Ca5Au2O8 in I4/mmm, No. 139 by PBEsol → harmonic mean of the directional hole effective masses 1.511 m_e, C11 164.8 GPa, C12 168.2 GPa, C13 26.92 GPa, C33 230.9 GPa
BaSrTa4O12 in P2/m, No. 10 by r2SCAN → ΔH_f -3.27 eV atom⁻¹
pyrochlore Lu2Hf2O7 in Fd-3m by MACE-MPA-0 (machine-learned potential) (remark: without LO-TO splitting) → highest phonon wavenumber at q = 0 (without LO–TO splitting) 800 cm⁻¹
Ti2MoZn3 in P4/mmm, No. 123 by r2SCAN+SOC → DOS near E_F (about ±0.2 eV) 0.768 states/eV per atom
ordered NbAs0.5P0.5 in R3m, No. 160, using the Hf2AsP cell parameters by PBEsol (remark: doubtful) → intraband plasma energy for polarisation parallel to the c axis 5.711 eV, ρ × λ parallel to the c axis 7.150 10⁻¹⁶ Ω m²
TiAgCuSn in F-43m, No. 216, using the TiRhCuSn cell parameters by r2SCAN (remark: doubtful) → magnetic moment per atom 0.05 μB/atom
Ca2Mg2Si3Ge3 in Pm by r2SCAN → ρ_calc 3.099 g cm⁻³, mean nearest-neighbour distance 2.561 Å, lattice constant a 6.747 Å, b 4.185 Å, lattice constant c 8.177 Å, cell angle beta (conventional cell) 90.28 degrees
Li2BaCdSb2 in C2/m, No. 12 by HSE06 → theoretical lowest direct bandgap 1.113 eV
Sc2Al3Ge in R-3m, No. 166 by PBEsol (remark: without LO-TO splitting) → highest phonon wavenumber at q = 0 (without LO–TO splitting) 458 cm⁻¹
B3As2Sb in Imm2, No. 44, under uniaxial strain of +3% in the [010] direction by r2SCAN → atomic volume 15.4 Å³ per atom
AgZnVS4 in I-4 by PBEsol+DMFT → maximum long-time d-shell magnetic moment in the paramagnetic phase 0.032 μ_B, largest equal-time local magnetic moment of any d shell 1.717 μ_B
TaAlPt3 in Cmcm by r2SCAN → theoretical band-gap energy 0.00 eV
ordered TiIn0.2Al0.8 in P4/mmm, No. 123 by r2SCAN+rVV10 (remark: doubtful: it includes the strain energy of another functional's geometry) → ΔH_f -0.42 eV atom⁻¹
Ba4Pt4Zn3Cd in Imm2, No. 44 by PBEsol → ΔH_f -0.58 eV atom⁻¹
In5GaP5As in Pmm2 by PBEsol → ΔH_f -0.22 eV atom⁻¹
Ba2ScVO6 in Fm-3m by PBEsol → ε_s 218.4